{"compound": "the gas-phase ion-pair formation e⁻ + Ni(CO)3(thf) → Ni(CO)2(thf)⁻ (as loosely held pieces) + CO⁺ + e⁻", "system": "thf: tetrahydrofuran", "method": "PBE0-D3(BJ)//ωB97X-D3(BJ)", "remark": "not checked against measurements; the double hybrid and the other functionals disagree", "0 K thermochemical limit for the reaction [eV]": 14.82}
{"compound": "low-density non-crystalline InGaZnO4 (mass density 4.75 g/cm³)", "system": "Ga atom (neighbours O at 1.80, 1.85, 1.91 and 1.92 Å; nearest metal Zn at 2.81 Å; 4.33 Å from the defect) at an O vacancy (charge +1; the missing O was bonded to 3 In; nearest metals In at 2.0 Å, In at 2.3 Å, In at 2.4 Å, Ga at 3.3 Å and Ga at 3.7 Å)", "method": "LAK on r2SCAN geometries", "remark": "not checked against measurements; a learned potential made the glass; the isotropic part lacks core polarization; this form is never the stable one in HSE06", "isotropic hyperfine parameter for ⁶⁹Ga [MHz]": 83.0, "smallest-magnitude principal component of the ⁶⁹Ga HFC tensor [MHz]": 76.0, "⁶⁹Ga hyperfine tensor eigenvalue of second-largest magnitude [MHz]": 77.0, "⁶⁹Ga HFC tensor principal value of greatest magnitude [MHz]": 96.0}
{"compound": "monoclinic gallium oxide", "system": "substitutional magnesium on the gallium site, charge 0, spin 1/2, on the Ga site with 6 O at a mean 2.00 Å, about C1 symmetry, nucleus: O with 2 Ga at 1.81 to 1.82 Å and 1 Mg at 1.98 Å, 2.86 Å from the atom with the most spin", "method": "DD-PBE0 on HSE06 geometries", "isotropic hyperfine interaction with the oxygen-17 nucleus [MHz]": -6.19, "¹⁷O dipolar hyperfine coupling T (A∥ = a_iso + 2T) [MHz]": -5.42, "eQV_zz/h at the ¹⁷O nucleus [MHz]": 5.51, "net spin within the atom's Voronoi cell [electrons]": 0.029}
{"compound": "manganese at the Σ5 (310)[001] symmetric tilt grain boundary in fcc rhodium", "system": "replacing rhodium 0.6 Å from the grain-boundary plane, one solute atom for every 0.91 nm²", "method": "DFT (r2SCAN)", "remark": "this method missed its lab check", "segregation energy ΔE_seg from a bulk Rh substitutional site (negative if bound) [eV]": 0.10}
{"compound": "cristobalite-like germanium diselenide", "space_group": "I-42d", "system": "substitutional silicon on the selenium site", "method": "hybrid DFT (HSE06)", "remark": "a further charge may be stable", "upper limit of the stable charge-state range [e]": 2, "lowest stable charge state [e]": -2}
{"compound": "isolated Ru adatom on Ru(0001) with in-surface Bi at a concentration of 1/4 ML", "method": "RPBE", "remark": "the same calculation in r2SCAN+rVV10 missed its lab check on metal adatoms; the clean slab's structure differs between functionals; the added element's arrangement is assumed", "E_ads (vs. isolated atom, negative = bound) [eV]": -4.426}
{"compound": "polar orthorhombic (Pca21) HfO2", "system": "(101) film at -2% biaxial strain, lowest unconstrained path found for polarization reversal in 32 formula units", "method": "r2SCAN+rVV10", "remark": "not checked against measurements; the saddle is unconfirmed; its saddle is one of uniform reversal", "barrier height for polarization switching [meV per formula unit]": 46.9}
{"compound": "dissociation of Sc(cyclo[CCHCHCHCH])* into Sc* and cyclo[CCHCHCHCH]* on the Al/Sc-terminated Al3Sc(111) surface", "method": "harmonic transition-state theory on optB88-vdW//rev-vdW-DF2", "remark": "the same calculation in rev-vdW-DF2 missed its lab check on barriers; the saddle has no imaginary mode on a rigid slab; the program warned about an electronic state; a much lower path may exist; DFT didn't follow the whole path", "log10 k_fwd (s⁻¹) at 200 °C": -5.8, "log10 k_fwd (s⁻¹) at 300 °C": -2.5, "log10 k_fwd (s⁻¹) at 400 °C": -0.2, "base-10 logarithm of the per-site reverse rate constant in s⁻¹ at 300 °C and unit coverages": 8.0}
{"compound": "amorphous oxide with a metal composition of In:Ga:Zn = 3:1:1", "system": "In atom (with a share of the trapped electrons; neighbours O at 2.15 and 2.18 Å; nearest metal Zn at 2.85 Å; 1.23 Å from the defect) at an O vacancy (charge 0; the missing O was bonded to 1 In and 3 Zn; nearest metals In at 1.2 Å, Zn at 2.0 Å, Zn at 2.4 Å, Zn at 2.8 Å and Zn at 3.3 Å)", "method": "r2SCAN ΔSCF", "remark": "not checked against measurements; a learned potential made the glass", "In 3d binding energy relative to the average for indium in the defect-free film [eV]": 0.05}
{"compound": "amorphous oxide of In and Ga in the atomic ratio 1:1", "system": "In atom (neighbours O at 2.07, 2.13, 2.13 and 2.18 Å; nearest metal Ga at 2.95 Å; 1.92 Å from the defect) at an O vacancy (charge +1; the missing O was bonded to 2 In and 1 Ga; nearest metals Ga at 1.7 Å, In at 1.9 Å, In at 2.7 Å, Ga at 3.1 Å and Ga at 3.2 Å)", "method": "DFT (r2SCAN)", "remark": "not checked against measurements; a learned potential made the glass; this method's Ga and In couplings were 30 to 70% too small in two measured radicals; the isotropic part lacks core polarization; this form is never the stable one in HSE06", "isotropic hyperfine interaction with the indium-115 nucleus [MHz]": 1308, "principal ¹¹⁵In hyperfine coupling constant of least magnitude [MHz]": 1251, "intermediate-magnitude principal value of the ¹¹⁵In hyperfine tensor [MHz]": 1254, "¹¹⁵In hyperfine interaction along the principal axis of strongest coupling [MHz]": 1418}
{"compound": "amorphous oxide with a metal composition of In:Ga:Zn = 2:2:1", "system": "O atom (bonded to 2 In and 1 Ga; 2.97 Å from the defect) (the higher in shift of 2 such) at interstitial H (charge -1; as H on metal; nearest metals In at 1.9 Å, In at 2.0 Å, In at 2.8 Å, In at 3.1 Å and In at 3.4 Å)", "method": "DFT (r2SCAN)", "remark": "not checked against measurements; a learned potential made the glass; usually not the lowest form at this charge; without the cell's charged background, about 0.2 eV higher per unit of positive charge; with the core hole its sign may differ", "O 1s binding energy shift in the initial-state approximation, relative to the O mean in the pristine film [eV]": -0.42, "O 1s BE shift (initial state only, same atom, defective minus pristine) [eV]": 0.01}
{"compound": "amorphous SiO2 with an amorphous La2O3 overlayer", "system": "O atom (bonded to 5 La at 2.35 to 2.96 Å; 4.4 Å into the amorphous La2O3 from the interface) in a stack", "method": "PBEsol ΔSCF on HSE06 geometries", "remark": "atoms' shifts narrowly missed their lab check; one small model of the interface", "O 1s XPS peak shift towards higher binding energy from the average position inside the amorphous La2O3 [eV]": 0.15, "O 1s BE shift due to initial-state effects, relative to the average BE inside the a-La2O3 layer [eV]": 0.18, "final-state screening component of the O 1s XPS shift from the mean line in the bulk-like region of the amorphous La2O3 [eV]": -0.03}
{"compound": "gas-phase reaction TeH(OtBu) → TeH(OH) + Me2C=CH2", "method": "CCSD(T)//PBE0-D3(BJ)", "remark": "not checked against measurements", "reaction enthalpy change, ΔH_rxn (298 K) [kJ mol⁻¹]": 68.0}
{"compound": "Ti on W's site beside O on Se's site in free-standing monolayer 2H-WSe2", "method": "hybrid DFT (HSE06)", "remark": "a lower bound, as the guest's own compounds aren't counted; not checked against measurements", "formation energy in the neutral charge state (W-rich limit, μ_Ti from hcp Ti, μ_O from O2 gas) [eV]": -3.37, "formation energy in the neutral charge state (Se-rich limit, μ_Ti from hcp Ti, μ_O from O2 gas) [eV]": -4.34}
{"compound": "the gas-phase reaction AuMe3(PF3) → AuMe3 + PF3", "method": "a collision-limit estimate on PBE0-D3(BJ)", "remark": "not checked against measurements", "log10 of the upper limit to the high-pressure-limit rate constant (s⁻¹) at 200 °C": 5.5, "log10 of the upper limit to the high-pressure-limit rate constant (s⁻¹) at 300 °C": 7.7, "log10 of the upper limit to the high-pressure-limit rate constant (s⁻¹) at 400 °C": 9.3}
{"compound": "wurtzite AlN doped with Sc (50% of all cation sites), with the dopants filling adjacent c-planes in sequence", "system": "stress: 0, cell: Al24Sc24N48, polarization switching: homogeneous, path: via layered hexagonal", "method": "DFT (r2SCAN)", "remark": "the same calculation in r2SCAN+rVV10 missed its lab check; real films switch at far lower fields", "intrinsic coercive field from the maximum slope of the switching path, forward [MV/cm]": 9.6, "intrinsic coercive field from the maximum slope of the switching path, backward [MV/cm]": 9.6}
{"compound": "alpha-germanium telluride", "space_group": "R3m", "system": "substitutional zirconium on the germanium site", "method": "hybrid DFT (HSE06)", "nearest-neighbour Zr–Te distance, charge state +2 [Å]": 2.91, "magnitude of the Zr displacement from its lattice site for defect charge +2 [Å]": 0.44, "nearest-neighbour Zr–Te distance, charge state +1 [Å]": 2.74, "magnitude of the Zr displacement from its lattice site for defect charge +1 [Å]": 2.72, "nearest-neighbour Zr–Te distance, charge state 0 [Å]": 2.74, "magnitude of the Zr displacement from its lattice site for defect charge 0 [Å]": 2.77}
{"compound": "rhombohedral Pb2ZrTiO6 (PZT 50/50)", "space_group": "R3m", "system": "nickel at an interstitial site", "method": "G0W0 from r2SCAN + r2SCAN relaxation energies", "remark": "a lower state may be missing; less sure for a partly filled d or f shell; the host's gap is unsure; not converged with the cell's size; not checked against measurements", "transition level ε(+4/+3) measured from the VBM [eV]": 0.74, "transition level ε(+3/+2) measured from the VBM [eV]": 1.14, "transition level ε(+2/+1) measured from the VBM [eV]": 2.38, "transition level ε(+1/0) measured from the VBM [eV]": 3.34}
{"compound": "nitrided SiO2 layer on the basal faces of 4H-SiC", "system": "Si atom (bonded to 2 O at 1.65 to 1.66 Å, 1 N at 1.78 Å and 1 Si at 2.43 Å; 1.5 Å from the defect's centre; 2.4 Å into the amorphous SiO2 from the interface at the Si face (0001) of 4H-SiC) at an O vacancy (charge 0; 2.0 Å into the amorphous SiO2 from the interface at the Si face (0001) of 4H-SiC) in a stack", "method": "r2SCAN ΔSCF on HSE06 geometries", "remark": "atoms' shifts narrowly missed their lab check; one small model of the interface; the frozen core made Si's shifts 12% too large in test molecules; includes this model's interface dipole", "Si 2p binding energy shift with respect to the average in the interior of defect-free 4H-SiC [eV]": 1.39}
{"compound": "wurtzite AlN with Yb on 8.33% of the cation sites", "system": "stress-free, one quasi-random Al44Yb4N48 cell", "method": "hybrid DFT (HSE06)", "remark": "this method missed its lab check; 4f levels left out", "computed energy band gap (counting any defect levels) [eV]": 5.1}
{"compound": "gas-phase ligand exchange between IrCl3 and Si2H6 to form IrHCl2 and SiH3SiH2Cl", "method": "ωB97X-D3(BJ)", "reacting Ir-Cl bond length in reactant 1 [Å]": 2.18, "Mayer bond index for the Ir-Cl bond that reacts in the first reactant": 1.14, "q_Hirshfeld(Ir) in the first reactant [e]": 0.28, "r(Si-H) for the reacting bond of reactant 2 [Å]": 1.49, "MBO of the reacting Si–H bond in reactant 2": 0.95, "q(Si) (Hirshfeld, reacting atom of reactant 2) [e]": 0.2}
{"compound": "fluorine substituting for oxygen in amorphous indium zinc oxide with In:Zn = 1:5", "system": "O site, host d(O–Zn) = 1.96, 1.98, 2.00 Å and d(O–In) = 2.23 Å, EF = E_CBM, μ = ½E(F2) and ½E(O2)", "method": "hybrid DFT (HSE06)", "remark": "a learned potential made the glass; not checked against measurements; one site in one model", "E_f (q = +1) [eV]": -0.96}
{"compound": "gas-phase ion-pair formation e⁻ + AlMe2(Me-amd) → AlMe2⁺ + Me-amd⁻ + e⁻", "system": "Me-amd: N,N'-dimethylacetamidinato", "method": "PBE0-D3(BJ)//ωB97X-D3(BJ)", "remark": "not checked against measurements", "0 K thermochemical limit for the reaction [eV]": 9.58}
{"compound": "the aqueous cleavage of the Si-O bond of Si(OH)2F-OSiH3 (a cluster model of SiO2) by water (helped by HF)", "system": "3 further explicit waters, etchant at 1 mol/L, associative path", "method": "DLPNO-CCSD(T)/CBS//B3LYP-D4 plus ωB97M-V/SMD solvation", "remark": "this method missed its lab check; the change with temperature is unreliable", "decadic logarithm of the Eyring–Polanyi rate per bond in s⁻¹ at 80 °C with etchant at 1 mol dm⁻³": -0.2}